First-principles data

Task: estimate the LDA result for CuZn3Te4 (space group P-43m) (+2% biaxial strain in the (110) plane) (remark: doubtful: the k-mesh, or the interpolation on it, may be too coarse).
Answer: density of states within about 0.2 eV of the Fermi level 0.450 states/eV per atom

Q: What does r2SCAN+rVV10 give for La2NiO2 (space group I4/mmm) (on the lattice of La2NiN2)?
A: The density of states within about 0.2 eV of the Fermi level is 0.473 states/eV per atom.

Q: What does SCAN+rVV10 give for TiVN (space group P4/mmm)?
A: The density of states within about 0.2 eV of the Fermi level is 0.736 states/eV per atom and the mean Fermi velocity is 3.015 10⁵ m/s.

Q: What does LDA give for tetragonal NiMoTi (space group I4mm)?
A: The density of states within about 0.2 eV of the Fermi level is 0.973 states/eV per atom and the mean Fermi velocity is 2.690 10⁵ m/s.

Task: estimate the r2SCAN+SOC result for hexagonal Sn₂Te (space group P6₃/mmc) (on the lattice of Pt2Te).
Answer: density of states within about 0.2 eV of the Fermi level 0.434 states/eV per atom

Task: estimate the LDA result for VPt2Ga (space group Fm-3m) (on the lattice of VNi2Ga).
Answer: density of states within about 0.2 eV of the Fermi level 1.039 states/eV per atom, mean Fermi velocity 3.319 10⁵ m/s and largest spin moment on one atom 0.000 μB

Q: What does PBEsol give for orthorhombic RhIrW₂ (space group Cmmm)?
A: The density of states within about 0.2 eV of the Fermi level is 0.481 states/eV per atom, the mean Fermi velocity is 6.763 10⁵ m/s, the shear modulus (Hill average) is 189.7 GPa, the Young's modulus (Hill average) is 481.2 GPa, the Poisson's ratio (Hill average) is 0.268 and the longitudinal speed of sound in a polycrystal is 5.640 km/s.

Task: estimate the r²SCAN result for hexagonal TaB₄ (space group P6₃/mmc).
Answer: density of states within about 0.2 eV of the Fermi level 0.237 states/eV per atom

Task: estimate the LDA result for monoclinic PbGe (space group C2/m) (at 2 GPa).
Answer: density of states within about 0.2 eV of the Fermi level 0.083 states/eV per atom

Task: estimate the LDA result for Ti4PtLi (space group P4/mmm).
Answer: density of states within about 0.2 eV of the Fermi level 0.584 states/eV per atom

Q: What does OFR2 give for hexagonal GaV₄C₂P (space group P-6m2)?
A: The density of states within about 0.2 eV of the Fermi level is 0.521 states/eV per atom.

Q: What does WC give for InAu2Sb (space group Pm) (-0.75% uniaxial strain along [010])?
A: The density of states within about 0.2 eV of the Fermi level is 0.403 states/eV per atom and the mean Fermi velocity is 8.947 10⁵ m/s.

Q: What does HISS+SOC give for W3Al2 (space group P4/mbm) (on the lattice of Ta3Al2)?
A: The density of states within about 0.2 eV of the Fermi level is 0.563 states/eV per atom.

Q: What does PBEsol give for monoclinic MnAgO₂ (space group C2/m) (-2% biaxial strain in the (100) plane) (remark: not the ground state)?
A: The density of states within about 0.2 eV of the Fermi level is 0.135 states/eV per atom, the spin polarisation near the Fermi level is 19.80 %, the largest spin moment on one atom is 3.283 μB, the energy relative to the unstrained cell is 5.895 meV/atom and the mean in-plane stress, positive in tension is -3.973 GPa.

Q: What does PBEsol give for BaPtSn3 (space group I4mm) (on the lattice of BaPtGe3)?
A: The density of states within about 0.2 eV of the Fermi level is 0.278 states/eV per atom, the Drude plasma energy (mean over directions) is 4.739 eV, the Drude plasma energy (in the basal plane) is 5.000 eV, the Drude plasma energy (along c) is 4.170 eV, the resistivity times mean free path, ρλ (mean over directions) is 17.94 10⁻¹⁶ Ω m² and the resistivity times mean free path, ρλ (in the basal plane) is 16.54 10⁻¹⁶ Ω m².

Task: estimate the BLYP result for tetragonal Zn₂Ca₃Ba (space group P4mm).
Answer: density of states within about 0.2 eV of the Fermi level 0.781 states/eV per atom, shear modulus (Hill average) 14.26 GPa, Young's modulus (Hill average) 36.44 GPa, elastic constant C11 50.55 GPa, elastic constant C12 14.88 GPa and elastic constant C13 19.33 GPa

Task: estimate the optB86b-vdW result for Hf2Nb2Zn (space group I4/mmm).
Answer: density of states within about 0.2 eV of the Fermi level 1.007 states/eV per atom

Q: What does PBEsol give for orthorhombic InTi₂ (space group Cmcm) (-1.5% biaxial strain in the (001) plane)?
A: The density of states within about 0.2 eV of the Fermi level is 0.988 states/eV per atom, the energy relative to the unstrained cell is 6.539 meV/atom and the mean in-plane stress, positive in tension is -4.104 GPa.

Q: What does HSE06 give for cubic CdAg₃ (space group Pm-3m) (on the lattice of Ag3In) (remark: doubtful: the k-mesh, or the interpolation on it, may be too coarse)?
A: The density of states within about 0.2 eV of the Fermi level is 0.283 states/eV per atom and the mean Fermi velocity is 12.53 10⁵ m/s.

Task: estimate the rVV10 result for 1T-MnSe2 (space group P-3m1) (+1.5% biaxial strain in the (0001) plane).
Answer: density of states within about 0.2 eV of the Fermi level 0.510 states/eV per atom, mean Fermi velocity 2.819 10⁵ m/s, spin polarisation near the Fermi level -13.74 %, largest spin moment on one atom 3.081 μB, energy relative to the unstrained cell 2.125 meV/atom and mean in-plane stress, positive in tension 1.141 GPa
In the lab, unstrained MnSe2 (cubic, Pa-3) shows an ordered moment of 5 μB (for Mn, 4.2 K).

Task: estimate the r2SCAN+SOC result for hexagonal AlCuCa (space group P-62m).
Answer: density of states within about 0.2 eV of the Fermi level 0.508 states/eV per atom

Q: What does r²SCAN give for tetragonal IrRh₂V (space group P4/mmm)?
A: The density of states within about 0.2 eV of the Fermi level is 0.509 states/eV per atom, the mean Fermi velocity is 5.271 10⁵ m/s, the Drude plasma energy (mean over directions) is 5.628 eV, the Drude plasma energy (in the basal plane) is 5.552 eV, the Drude plasma energy (along c) is 5.778 eV and the resistivity times mean free path, ρλ (mean over directions) is 9.888 10⁻¹⁶ Ω m².

Q: What does WC give for rhombohedral RuIr₂Ba (space group R3m)?
A: The density of states within about 0.2 eV of the Fermi level is 1.232 states/eV per atom and the mean Fermi velocity is 2.634 10⁵ m/s.

Q: What does GAM give for tetragonal Ni₂ZrCd (space group P4/mmm)?
A: The density of states within about 0.2 eV of the Fermi level is 0.772 states/eV per atom, the mean Fermi velocity is 3.768 10⁵ m/s, the shear modulus (Hill average) is 51.43 GPa, the Young's modulus (Hill average) is 132.1 GPa, the elastic constant C11 is 146.6 GPa and the elastic constant C12 is 91.30 GPa.

Q: What does optB88-vdW give for monoclinic ZnCaSi (space group C2/m)?
A: The density of states within about 0.2 eV of the Fermi level is 0.285 states/eV per atom.

Q: What does r²SCAN give for In3B2P4Sb (space group R3m)?
A: The density of states within about 0.2 eV of the Fermi level is 0.214 states/eV per atom.

Task: estimate the PBEsol result for trigonal PdTeSe (space group P3m1).
Answer: density of states within about 0.2 eV of the Fermi level 0.439 states/eV per atom, mean Fermi velocity 6.304 10⁵ m/s, Drude plasma energy (mean over directions) 5.348 eV, Drude plasma energy (in the basal plane) 5.590 eV, Drude plasma energy (along c) 4.828 eV and resistivity times mean free path, ρλ (mean over directions) 13.14 10⁻¹⁶ Ω m²

Q: What does revTPSS give for tetragonal MoSi (space group P4/nmm) (on the lattice of MoAl)?
A: The density of states within about 0.2 eV of the Fermi level is 0.319 states/eV per atom and the mean Fermi velocity is 3.912 10⁵ m/s.

Q: What does r²SCAN give for trigonal MoGeC₂ (space group P3m1)?
A: The density of states within about 0.2 eV of the Fermi level is 0.424 states/eV per atom.

Task: estimate the MS-PBEl result for MoCu (space group P21/m) (on the lattice of MoAg).
Answer: density of states within about 0.2 eV of the Fermi level 0.567 states/eV per atom

Q: What does LDA give for Ga2GeTe4 (space group C2/m)?
A: The density of states within about 0.2 eV of the Fermi level is 0.291 states/eV per atom.

Q: What does TPSS give for hexagonal AlCuNb (space group P6₃/mmc)?
A: The density of states within about 0.2 eV of the Fermi level is 0.402 states/eV per atom.